With DFT-r2SCAN, we obtain for tetragonal InRh5Y4 (space group P4/mmm) a Rh–In nearest-neighbor distance of 2.83 Å and an Y–Rh nearest-neighbor distance of 2.94 Å.

Calculations on orthorhombic AgBr4Cs2Tl (space group Cmcm) with r2SCAN+rVV10 yield an Ag–Br nearest-neighbor distance of 2.63 Å, a Tl–Br nearest-neighbor distance of 3.23 Å and a Cs–Br nearest-neighbor distance of 3.54 Å.

With DFT-r2SCAN, we obtain for rhombohedral BClO3Zn2 (space group R-3c) a B–O nearest-neighbor distance of 1.37 Å, a Zn–O nearest-neighbor distance of 1.94 Å and a Zn–Cl nearest-neighbor distance of 2.28 Å.

Calculations on orthorhombic NbPd2ScSn2 (space group Pmn2_1) with DFT-r2SCAN yield a Nb–Pd nearest-neighbor distance of 2.61 Å, a Pd–Sn nearest-neighbor distance of 2.67 Å and a Sc–Pd nearest-neighbor distance of 2.73 Å.